Simulation summary

According to HSE12, TlNbO3 (R3m) has a theoretical bandgap of 2.87 eV.